## amorphous Al2O3 with a surface F density of 7.2 nm⁻², reaction F* + RuO4 → RuO4F* (bound by one of its O in the place of that F), slab cell with a surface area of 1.11 nm²
r2SCAN+rVV10 results
remark: one patch of a glass that a learned potential made; the slab has a lower form
length of the new Ru-F bond in the product: 2.33 Å
length of the new O-Al bond in the product: 1.84 Å

## Ru(0001), with a quarter layer of O in hcp hollows (2×2), etch step *Ru + *OH + HF(g) → *Ru-F + H2O(g) (HF turning OH into H2O; once the site has reacted with 1 HF), 1.01 nm² cell
r2SCAN+rVV10 results
length of the new Ru-F bond in the product: 1.93 Å